At the DFT (r2SCAN) level, intermetallic SrCu6Al [Immm, no. 71] shows a (ρλ)_max (worst transport axis) of 19.8 ×10⁻¹⁶ Ω m². At the hybrid DFT (HSE06) level, the lithium mercury plutonium chloride Li2HgPuCl8 [P2/m, no. 10] shows a calculated minimum vertical gap between the valence and conduction bands of 2.26 eV.